- monoclinic β-Ga2O3 (C2/m) with 4.17% of the Ga atoms replaced by V (1.6×10²¹ cm⁻³), periodic array of neutral dopants, site beside 6 O, at the undoped r2SCAN lattice, site symmetry m, no spin-orbit coupling: HSE06 on r2SCAN geometries (remark: not checked against measurements) V contribution to the conduction band minimum 0.7 %, minority-minus-majority spin splitting of the conduction band minimum (CBM) 0.011 eV